Calculated properties

rhombohedral Ba$_4$Ru$_3$TaO$_{12}$ (#166)
functional: r²SCAN
E$_{form}$: -2.42 eV/atom

cubic K$_2$LuIrO$_6$ (#225)
functional: r²SCAN
colour parameter L*: 69
redness (a*): 2
b* (CIELAB color): -7
CIELAB chroma C*: 7